First-principles data

According to r2SCAN+D3(BJ)-ATM, a sheet of NbWSnS6 in Cm (1 layer) has a cleavage energy E_cl of 0.30 J/m^2. At the LAK level, Hg substituting for In (site 1 of 3) in Sc2In3GaN6 in P3m1 (1 in 9) shows a total spin moment m_s of the cell of 1 μ_B and a highest spin magnetic moment among all atomic sites of 0.126 μ_B. According to PBEsol, a neutral missing Er atom in erbium iridium silicide (ErIr2Si2) in No. 139 (relative to the pure elements, supercell of 25 atoms) (remark: doubtful) has an E_f of 4.22 eV. At the r2SCAN level, the (100) facet of vanadium platinum nitride (V3PtN) in No. 12 (17.6 Å thick film) shows an average distance from each atom to its closest neighbor of 2.098 angstrom, a slab thickness d between the centres of the outermost atoms of 15.55 angstrom and a minimum atomic pair distance r_min of 1.922 angstrom. According to HSE06, the (10-10) facet of Pd-Ni compound Pd5Ni in No. 155 (5.4 Å thick film) (remark: doubtful: it includes the strain energy of another functional's geometry) has a surface formation energy of 1.40 J/m^2. At the TASK level, an ultrathin sheet of Sb2SSeI2 in No. 6 (1 layer thick) (remark: doubtful) shows an ionization potential of 6.04 eV. According to DD-r2SCANH, aluminum gallium phosphide (Al2Ga3P5) in No. 44 has a theoretical bandgap of 2.46 eV. At the PBEsol level, a neutral missing Pd atom in Sr-Sc-Pd-Al compound SrScPd2Al in No. 119 (calculated in a cell of 25 atoms) shows a near-Fermi-level density of states (DOS, window half-width ≈ 0.4 eV) of 0.763 states/eV per atom.